We ran r2SCAN with independent particles and G0W0's gap on Hf3N2O3 (#166) and found that its constringence is 28.0, its variation of the optical absorption onset with polarisation is 0.11 eV, its high-frequency dielectric constant ε∞ in the independent-particle approximation is 5.79, its maximum theoretical power conversion efficiency (PCE) of a solar absorber layer 500 nm thick is 0.0 % and its optical absorption coefficient α at 589 nm is 0.00 per μm.

We ran r2SCAN with independent particles and HSE06's gap on LaSn3NbW3O16 (P1) and found that its constringence is 19.2, its variation of the optical absorption onset with polarisation is 0.13 eV, its high-frequency dielectric constant ε∞ in the independent-particle approximation is 4.66, its maximum theoretical power conversion efficiency (PCE) of a solar absorber layer 500 nm thick is 0.5 % and its optical absorption coefficient α at 589 nm is 0.00 per μm.

We ran r2SCAN with independent particles and G0W0's gap on LiLuMg18S4Se16 (#83) and found that its constringence is 24.8, its variation of the optical absorption onset with polarisation is 0.03 eV, its high-frequency dielectric constant ε∞ in the independent-particle approximation is 5.20, its maximum theoretical power conversion efficiency (PCE) of a solar absorber layer 500 nm thick is 0.0 % and its optical absorption coefficient α at 589 nm is 0.00 per μm.

We ran r2SCAN with independent particles and HSE06's gap on Be2In2Si2O7 (Pc) and found that its constringence is 9.2, its variation of the optical absorption onset with polarisation is 0.08 eV, its high-frequency dielectric constant ε∞ in the independent-particle approximation is 3.77, its maximum theoretical power conversion efficiency (PCE) of a solar absorber layer 500 nm thick is 1.5 % and its optical absorption coefficient α at 589 nm is 0.00 per μm.

We ran r2SCAN with independent particles and HSE06's gap on rutile (O2Ti) and found that its constringence is 16.3, its variation of the optical absorption onset with polarisation is 0.08 eV, its high-frequency dielectric constant ε∞ in the independent-particle approximation is 5.96, its maximum theoretical power conversion efficiency (PCE) of a solar absorber layer 500 nm thick is 0.3 % and its optical absorption coefficient α at 589 nm is 0.00 per μm. Measurements on it find an electronic permittivity of 7.37 (rutile, weighted mean over directions).

We ran r2SCAN with independent particles and HSE06's gap on Ca2Hf5O12 (#5) and found that its constringence is 43.4, its variation of the optical absorption onset with polarisation is 0.51 eV, its high-frequency dielectric constant ε∞ in the independent-particle approximation is 3.89 and its optical absorption coefficient α at 589 nm is 0.00 per μm.

We ran r2SCAN with independent particles and G0W0's gap on cotunnite-type O2Zr (#62) and found that its constringence is 41.3, its variation of the optical absorption onset with polarisation is 0.13 eV, its high-frequency dielectric constant ε∞ in the independent-particle approximation is 5.15, its maximum theoretical power conversion efficiency (PCE) of a solar absorber layer 500 nm thick is 0.0 % and its optical absorption coefficient α at 230 nm is 0.42 per μm. When O2Zr (phase not stated) is measured, the electronic permittivity is 4.8 (refractive index squared).

When CaMnO3 (#148) is calculated with r2SCAN+U with independent particles and r2SCAN+U's gap, the constringence is 5.3, the variation of the optical absorption onset with polarisation is 0.00 eV, the high-frequency dielectric constant ε∞ in the independent-particle approximation is 5.61, the optical absorption coefficient α at 589 nm is 0.00 per μm and the maximum theoretical power conversion efficiency (PCE) of a solar absorber layer 50 nm thick is 5.9 %.

We ran r2SCAN with independent particles and HSE06's gap on Li2NbO6Ta (#146) and found that its constringence is 28.6, its variation of the optical absorption onset with polarisation is 0.06 eV, its high-frequency dielectric constant ε∞ in the independent-particle approximation is 4.49, its maximum theoretical power conversion efficiency (PCE) of a solar absorber layer 500 nm thick is 0.0 % and its optical absorption coefficient α at 589 nm is 0.00 per μm.

We ran r2SCAN with independent particles and G0W0's gap on Hf8O15 (#44) and found that its constringence is 11.2, its variation of the optical absorption onset with polarisation is 0.49 eV, its high-frequency dielectric constant ε∞ in the independent-particle approximation is 4.97, its maximum theoretical power conversion efficiency (PCE) of a solar absorber layer 500 nm thick is 6.9 % and its optical absorption coefficient α at 230 nm is 51.98 per μm.

We ran r2SCAN with independent particles and HSE06's gap on Ba2ZrO3(TeO3) (Cm) and found that its constringence is 18.7, its variation of the optical absorption onset with polarisation is 0.42 eV, its high-frequency dielectric constant ε∞ in the independent-particle approximation is 4.55, its maximum theoretical power conversion efficiency (PCE) of a solar absorber layer 500 nm thick is 1.9 % and its optical absorption coefficient α at 589 nm is 0.00 per μm.

When GaN5 (Cm) is calculated with r2SCAN with independent particles and HSE06's gap, the constringence is 25.1, the variation of the optical absorption onset with polarisation is 0.65 eV, the high-frequency dielectric constant ε∞ in the independent-particle approximation is 3.15, the maximum theoretical power conversion efficiency (PCE) of a solar absorber layer 500 nm thick is 0.0 % and the optical absorption coefficient α at 589 nm is 0.00 per μm.